DFT results

DFT (r2SCAN) run on (011) MnP-type nickel monosilicide surface, terminated by Si over Ni finished: average surface stress (f_xx + f_yy)/2 (positive in tension) = -0.4 N/m
DFT (r2SCAN) run on L12 Cu3Ag, neutral vacancy on the Ag sublattice, μ_Ag at the Ag-rich limit finished: E_f = 1.1 eV
r2SCAN+rVV10 with HSE06 band edges run on Ga5As3Se3 [Pmm2, orthorhombic], Ga-site Gd, at (x, y, z) = (0, 0.34, 0.01), Wyckoff 2g (remark: 4f levels left out) finished: trap level E_t − E_v (+1/0) = 0.09 eV, trap depth E_c − E_t (+1/0) = 1.38 eV
r2SCAN with HSE06 band edges run on La3BeAlS7 [P63], La on Al's site, in the growth that favours it most finished: defect formation energy with E_F halfway between the VBM and CBM = 1.72 eV